PbTiCl3I3 (space group P3) | PET-OMat-S+D3(BJ) (machine-learned potential) | G_Hill 3.79 GPa | Young's modulus (Voigt–Reuss–Hill average) 9.88 GPa | single-crystal elastic constant C11 18.54 GPa | single-crystal elastic constant C12 7.25 GPa | single-crystal elastic constant C13 1.87 GPa | single-crystal elastic constant C33 17.51 GPa
RbKTc2O8 (space group I-4) | SevenNet-l3i5 (machine-learned potential) | G_Hill 8.34 GPa | Young's modulus (Voigt–Reuss–Hill average) 21.31 GPa | frequency of the highest optical mode at Γ in the computed cell 928.1 cm^-1 | enthalpy of mixing ΔH_mix from the I41/a end members KTcO4 and RbTcO4 1.637 meV/atom | Hill-averaged Poisson ratio 0.277 | polycrystalline P-wave velocity 2.901 km s⁻¹